Calculated properties

Compound & Case & Theory & Remark & Oxygen-17 quadrupolar coupling C_Q [MHz] & η (EFG) \\
\hline
amorphous InGaZnO4 of low density (4.75 g/cm³) & O atom (bonded to 2 In and 1 Ga; to 3 In and 1 Ga without the defect; 3.37 Å from the defect) at an O vacancy (charge 0; the missing O was bonded to 2 In, 1 Ga and 1 Zn; nearest metals Zn at 1.8 Å, Ga at 1.9 Å, In at 2.6 Å, In at 2.6 Å and Ga at 3.3 Å) & r²SCAN & such values missed their lab check; a learned potential made the glass & 2.13 & 0.70 \\